Simulation summary

We ran r²SCAN+rVV10 on Mg-Hf co-doped wurtzite AlN with 25% Mg and 25% Hf on the cation sites (fully relaxed, single Al24Mg12Hf12N48 SQS, single domain) (remark: not checked against measurements) and found that its elastic constant C11 is 276 GPa, its elastic constant C12 is 139 GPa, its elastic constant C13 is 129 GPa, its elastic constant C33 is 157 GPa and its elastic constant C44 is 99 GPa.